Computed values

| crystal | space group | case | method | surface energy σ [J/m2] |
|---|---|---|---|---|
| FrNa2AsS4(100) surface | I-42m, tetragonal | film thickness 3.6 Å | PET-MAD-S 1.6 (machine-learned potential) | 0.3 |
| Au3Cu(100) surface | Pmmn, orthorhombic | film thickness 11.6 Å | PBEsol | 1.0 |